Simulation summary

Within GGA-PBE, ordered AlSe₀.₅S₀.₅ (P6̄m2, No. 187) is found to have a calculated band gap Eg of 1.3 eV.